Computed values

Compound & System & Method & Remark & Result \\
\hline
amorphous InGaZnO4 of low density (4.75 g/cm³) & hydroxyl's O at interstitial H (charge +1) & HSE06 ΔSCF on r2SCAN geometries & a learned potential made the glass; some sites aren't minima in HSE06; some sites include a lasting rearrangement of the glass & 1σ spread of the O 1s core-level binding-energy shift over 32 sites 0.33 eV \\
amorphous gallium-zinc oxide (1:1 Ga:Zn) & O atom (of those within 4 Å) whose 1s level changes most at an O vacancy holding one H (charge +1) & LAK ΔSCF on r2SCAN geometries & not checked against measurements; a learned potential made the glass; some sites include a lasting rearrangement of the glass & 1σ spread of the O 1s core-level binding-energy shift over 6 sites 0.25 eV \\
amorphous indium-gallium oxide (1:1 In:Ga) & O atom (of those within 4 Å) whose 1s level changes most at an O vacancy holding one H (charge +1) & HSE06 ΔSCF on r2SCAN geometries & not checked against measurements; a learned potential made the glass; some sites include a lasting rearrangement of the glass & 1σ spread of the O 1s core-level binding-energy shift over 12 sites 0.28 eV \\
amorphous In-Ga-Zn oxide (In:Ga:Zn = 2:1:1) & O atom (of those within 4 Å) whose 1s level changes most at an O vacancy holding one H (charge -1; with two electrons trapped on metals) & r2SCAN ΔSCF & not checked against measurements; a learned potential made the glass; most sites may ionize in a larger cell; some sites aren't minima in HSE06; some sites include a lasting rearrangement of the glass; most sites are probably less stable than at charge +1 & 1σ spread of the O 1s core-level binding-energy shift over 17 sites 0.49 eV \\
amorphous indium-gallium oxide (1:2 In:Ga) & O atom (of those within 4 Å) whose 1s level changes most at an O vacancy holding one H (charge +1) & r2SCAN ΔSCF & not checked against measurements; a learned potential made the glass; some sites include a lasting rearrangement of the glass & 1σ spread of the O 1s core-level binding-energy shift over 6 sites 0.36 eV \\
amorphous 3:1:1 indium-gallium-zinc oxide & hydroxyl's O at interstitial H (charge -1; with two electrons trapped on metals) & LAK ΔSCF on r2SCAN geometries & a learned potential made the glass; most sites may ionize in a larger cell; most sites include a lasting rearrangement of the glass; most sites are probably less stable than at charge +1 & 1σ spread of the O 1s core-level binding-energy shift over 15 sites 0.38 eV \\
amorphous 2:1:3 indium-gallium-zinc oxide & O atom (of those within 4 Å) whose 1s level changes most at an O vacancy holding one H (charge +1) & LAK ΔSCF on r2SCAN geometries & not checked against measurements; a learned potential made the glass & 1σ spread of the O 1s core-level binding-energy shift over 6 sites 0.51 eV \\
amorphous indium-gallium oxide (2:1 In:Ga) & O atom (of those within 4 Å) whose 1s level changes most at an O vacancy holding one H (charge +1) & r2SCAN ΔSCF & not checked against measurements; a learned potential made the glass; some sites include a lasting rearrangement of the glass & 1σ spread of the O 1s core-level binding-energy shift over 5 sites 0.42 eV \\
amorphous 10:1:1 indium-gallium-zinc oxide & hydroxyl's O at interstitial H (charge -1; with two electrons trapped on metals) & HSE06 ΔSCF on r2SCAN geometries & a learned potential made the glass; most sites may ionize in a larger cell; some sites aren't minima in HSE06; most sites include a lasting rearrangement of the glass; most sites are probably less stable than at charge +1 & 1σ spread of the O 1s core-level binding-energy shift over 17 sites 0.50 eV \\
amorphous indium-zinc oxide (2:1 In:Zn) & hydroxyl's O at interstitial H (charge +1) & HSE06 ΔSCF on r2SCAN geometries & a learned potential made the glass; some sites include a lasting rearrangement of the glass & 1σ spread of the O 1s core-level binding-energy shift over 8 sites 0.42 eV \\
amorphous In-Zn oxide (In:Zn = 1:2) & hydroxyl's O at interstitial H (charge +1) & r2SCAN ΔSCF & a learned potential made the glass; some sites aren't minima in HSE06; some sites include a lasting rearrangement of the glass & 1σ spread of the O 1s core-level binding-energy shift over 8 sites 0.40 eV \\
amorphous 1:3:2 indium-gallium-zinc oxide & O atom (of those within 4 Å) whose 1s level changes most at an O vacancy holding one H (charge -1; with two electrons trapped on metals) & HSE06 ΔSCF on r2SCAN geometries & not checked against measurements; a learned potential made the glass; some sites may ionize in a larger cell; some sites aren't minima in HSE06; some sites include a lasting rearrangement of the glass; most sites are probably less stable than at charge +1 & 1σ spread of the O 1s core-level binding-energy shift over 17 sites 0.48 eV \\
amorphous 1:1:4 indium-gallium-zinc oxide & hydroxyl's O at interstitial H (charge -1; with two electrons trapped on metals) & HSE06 ΔSCF on r2SCAN geometries & a learned potential made the glass; most sites may ionize in a larger cell; some sites aren't minima in HSE06; some sites include a lasting rearrangement of the glass; most sites are probably less stable than at charge +1 & 1σ spread of the O 1s core-level binding-energy shift over 16 sites 0.61 eV \\
amorphous 3:2:1 indium-gallium-zinc oxide & O atom (of those within 4 Å) whose 1s level changes most at an O vacancy holding one H (charge +1) & HSE06 ΔSCF on r2SCAN geometries & not checked against measurements; a learned potential made the glass; some sites include a lasting rearrangement of the glass & 1σ spread of the O 1s core-level binding-energy shift over 6 sites 0.66 eV \\
amorphous In-Zn oxide (In:Zn = 5:1) & O atom (of those within 4 Å) whose 1s level changes most at an O vacancy (charge +2) & HSE06 ΔSCF on r2SCAN geometries & not checked against measurements; a learned potential made the glass; some sites aren't minima in HSE06; some sites include a lasting rearrangement of the glass & 1σ spread of the O 1s core-level binding-energy shift over 8 sites 0.33 eV \\
amorphous In-Ga-Zn oxide (In:Ga:Zn = 2:2:1) & O atom (of those within 4 Å) whose 1s level changes most at interstitial H (charge -1) & r2SCAN ΔSCF & not checked against measurements; a learned potential made the glass; some sites aren't minima in HSE06; some sites include a lasting rearrangement of the glass; most sites probably have a lower form & 1σ spread of the O 1s core-level binding-energy shift over 32 sites 0.44 eV \\
amorphous 1:4:1 indium-gallium-zinc oxide & O atom (of those within 4 Å) whose 1s level changes most at an O vacancy (charge +2) & LAK ΔSCF on r2SCAN geometries & not checked against measurements; a learned potential made the glass; some sites include a lasting rearrangement of the glass & 1σ spread of the O 1s core-level binding-energy shift over 8 sites 0.60 eV \\